{"compound": "ordered Ga₀.₅Al₀.₅P", "space_group": "P3m1, trigonal", "system": "+3% uniaxial strain along [11-20], other dimensions held", "method": "GFN1-xTB (tight binding)", "E_strained − E_unstrained [meV atom⁻¹]": 7.208, "σ (uniaxial, tension positive) [GPa]": 3.414}
{"compound": "Au₃VSe₄", "space_group": "P4̄3m, cubic", "system": "-0.75% biaxial strain in the (110) plane", "method": "GGA-PBEsol", "E_strained − E_unstrained [meV atom⁻¹]": 0.532, "average in-plane stress (σxx + σyy)/2 (tensile > 0) [GPa]": -0.440}
{"compound": "CdZnSSe", "space_group": "P3m1", "system": "-1.6% biaxial strain in the (0001) plane", "method": "GGA-PBEsol", "E_strained − E_unstrained [meV atom⁻¹]": 4.197, "average in-plane stress (σxx + σyy)/2 (tensile > 0) [GPa]": -1.815}
{"compound": "HSbS₂", "space_group": "C2/m, monoclinic", "system": "+1.6% biaxial strain in the (010) plane", "method": "BEEF-vdW", "E_strained − E_unstrained [meV atom⁻¹]": 0.672, "average in-plane stress (σxx + σyy)/2 (tensile > 0) [GPa]": 0.352}
{"compound": "B2 TiCo", "system": "+6.75% shear strain between [001] and [110]", "method": "LDA", "remark": "doubtful", "E_strained − E_unstrained [meV atom⁻¹]": 10.67, "shear stress [GPa]": 4.210}
{"compound": "SnBi2Se2Te2", "space_group": "R3m", "system": "-0.8% biaxial strain in the (0001) plane", "method": "optB86b-vdW", "E_strained − E_unstrained [meV atom⁻¹]": 0.879, "average in-plane stress (σxx + σyy)/2 (tensile > 0) [GPa]": -0.541}
{"compound": "wurtzite zinc oxide", "system": "+1% uniaxial strain along [11-20]", "method": "GGA-PBEsol", "E_strained − E_unstrained [meV atom⁻¹]": 0.419, "σ (uniaxial, tension positive) [GPa]": 1.144}
{"compound": "Sc₂AlGaN₄", "space_group": "C2/m, monoclinic", "system": "+2.4% biaxial strain in the (001) plane, other dimensions held", "method": "LDA", "E_strained − E_unstrained [meV atom⁻¹]": 18.23, "average in-plane stress (σxx + σyy)/2 (tensile > 0) [GPa]": 11.94}
{"compound": "cubic perovskite strontium ferrate(IV)", "system": "+3% biaxial strain in the (110) plane, other dimensions held", "method": "SevenNet-0 (machine-learned potential)", "E_strained − E_unstrained [meV atom⁻¹]": 17.42, "average in-plane stress (σxx + σyy)/2 (tensile > 0) [GPa]": 7.458}
{"compound": "Ta2Si3C4Ge", "space_group": "I-4m2", "system": "-1.5% biaxial strain in the (110) plane", "method": "PET-OMat-S (machine-learned potential)", "E_strained − E_unstrained [meV atom⁻¹]": 2.997, "average in-plane stress (σxx + σyy)/2 (tensile > 0) [GPa]": -2.391}
{"compound": "MgPb₂SnS₄", "space_group": "P2/m, monoclinic", "system": "+1.2% uniaxial strain along [100]", "method": "GGA-PBEsol", "E_strained − E_unstrained [meV atom⁻¹]": 0.637, "σ (uniaxial, tension positive) [GPa]": 0.728}
{"compound": "CuPt-ordered InAlP2", "space_group": "R3m", "system": "-3% biaxial strain in the (0001) plane", "method": "r²SCAN", "E_strained − E_unstrained [meV atom⁻¹]": 23.07, "average in-plane stress (σxx + σyy)/2 (tensile > 0) [GPa]": -5.552}
{"compound": "Fr2ZnF5", "space_group": "P4/mmm", "system": "+1% uniaxial strain along [110]", "method": "GGA-PBEsol", "E_strained − E_unstrained [meV atom⁻¹]": 0.120, "σ (uniaxial, tension positive) [GPa]": 0.186}
{"compound": "ordered Sn₀.₂₅Si₀.₂₅Ge₀.₅", "space_group": "P3m1, trigonal", "system": "+4.5% uniaxial strain along [1-100], other dimensions held", "method": "GFN1-xTB (tight binding)", "E_strained − E_unstrained [meV atom⁻¹]": 14.87, "σ (uniaxial, tension positive) [GPa]": 3.931}
{"compound": "In3GaTe2Se2", "space_group": "R3m", "system": "+2.25% shear strain between [1-100] and [11-20]", "method": "r2SCAN+D3(BJ)", "E_strained − E_unstrained [meV atom⁻¹]": 1.132, "shear stress [GPa]": 0.514}
{"compound": "AgNCO", "space_group": "P21/m", "system": "-4.5% uniaxial strain along [100]", "method": "r2SCAN+D3(BJ)", "E_strained − E_unstrained [meV atom⁻¹]": 2.934, "σ (uniaxial, tension positive) [GPa]": -1.605}
{"compound": "HgZn₄SeTe₄", "space_group": "Cm, monoclinic", "system": "+0.75% biaxial strain in the (001) plane", "method": "r²SCAN", "E_strained − E_unstrained [meV atom⁻¹]": 0.672, "average in-plane stress (σxx + σyy)/2 (tensile > 0) [GPa]": 0.499}
{"compound": "Rb₂BiSbO₄", "space_group": "C2, monoclinic", "system": "+3% uniaxial strain along [100]", "method": "GGA-PBEsol", "E_strained − E_unstrained [meV atom⁻¹]": 1.884, "σ (uniaxial, tension positive) [GPa]": 0.959}
{"compound": "delafossite ScCuO₂", "space_group": "R3̄m, rhombohedral", "system": "+1.5% biaxial strain in the (11-20) plane", "method": "MACE-MPA-0 (machine-learned potential)", "E_strained − E_unstrained [meV atom⁻¹]": 5.260, "average in-plane stress (σxx + σyy)/2 (tensile > 0) [GPa]": 4.218}
{"compound": "Cd₃Zn₂S₄Se", "space_group": "R3m, rhombohedral", "system": "-1.5% uniaxial strain along [11-20]", "method": "r2SCAN+D3(BJ)-ATM", "E_strained − E_unstrained [meV atom⁻¹]": 0.979, "σ (uniaxial, tension positive) [GPa]": -0.903}
{"compound": "zincblende zinc sulfide", "space_group": "F4̄3m, cubic", "system": "+1% uniaxial strain along [001]", "method": "Stillinger-Weber (force field)", "E_strained − E_unstrained [meV atom⁻¹]": 0.323, "σ (uniaxial, tension positive) [GPa]": 0.524}
{"compound": "Pb₄SSe₂Te", "space_group": "R3m, rhombohedral", "system": "+3% biaxial strain in the (11-20) plane, other dimensions held", "method": "GFN1-xTB (tight binding)", "E_strained − E_unstrained [meV atom⁻¹]": 21.82, "average in-plane stress (σxx + σyy)/2 (tensile > 0) [GPa]": 3.846}
{"compound": "RbF₂", "space_group": "I4/mmm, tetragonal", "system": "+2% uniaxial strain along [100]", "method": "SevenNet-l3i5 (machine-learned potential)", "E_strained − E_unstrained [meV atom⁻¹]": 0.790, "σ (uniaxial, tension positive) [GPa]": 0.638}
{"compound": "RbK₂TlBr₄", "space_group": "P2/m, monoclinic", "system": "+1.2% biaxial strain in the (001) plane", "method": "r²SCAN", "E_strained − E_unstrained [meV atom⁻¹]": 0.617, "average in-plane stress (σxx + σyy)/2 (tensile > 0) [GPa]": 0.217}
{"compound": "BaSrSn₂N₄", "space_group": "I4̄, tetragonal", "system": "+1% uniaxial strain along [110], other dimensions held", "method": "r2SCAN+rVV10", "E_strained − E_unstrained [meV atom⁻¹]": 0.833, "σ (uniaxial, tension positive) [GPa]": 1.517}
{"compound": "CdZn4Te5", "space_group": "P3m1", "system": "+2% biaxial strain in the (0001) plane", "method": "GGA-PBEsol", "E_strained − E_unstrained [meV atom⁻¹]": 6.653, "average in-plane stress (σxx + σyy)/2 (tensile > 0) [GPa]": 1.778}
{"compound": "2H-WSe2", "space_group": "P63/mmc", "system": "+0.75% biaxial strain in the (0001) plane", "method": "GFN1-xTB (tight binding)", "E_strained − E_unstrained [meV atom⁻¹]": 1.335, "average in-plane stress (σxx + σyy)/2 (tensile > 0) [GPa]": 1.473}
{"compound": "Si₃Ge₂Sn", "space_group": "I4̄m2, tetragonal", "system": "+1.2% uniaxial strain along [001]", "method": "LDA", "E_strained − E_unstrained [meV atom⁻¹]": 0.942, "σ (uniaxial, tension positive) [GPa]": 1.168}
{"compound": "WTlOBr₄", "space_group": "C2/m, monoclinic", "system": "+1.6% biaxial strain in the (100) plane, other dimensions held", "method": "r2SCAN+rVV10", "remark": "doubtful: two programs disagree under rVV10", "E_strained − E_unstrained [meV atom⁻¹]": 6.388}
{"compound": "WC-type niobium nitride", "system": "+2.4% shear strain between [11-20] and [0001]", "method": "MACE-MPA-0 (machine-learned potential)", "E_strained − E_unstrained [meV atom⁻¹]": 2.724, "shear stress [GPa]": 3.307}
{"compound": "Rb₂CdF₄", "space_group": "I4/mmm, tetragonal", "system": "+0.8% biaxial strain in the (001) plane", "method": "GGA-PBEsol", "E_strained − E_unstrained [meV atom⁻¹]": 0.575, "average in-plane stress (σxx + σyy)/2 (tensile > 0) [GPa]": 0.589}
{"compound": "ZnO2", "space_group": "Pa-3", "system": "-1.5% biaxial strain in the (001) plane", "method": "r²SCAN", "E_strained − E_unstrained [meV atom⁻¹]": 3.836, "average in-plane stress (σxx + σyy)/2 (tensile > 0) [GPa]": -4.380}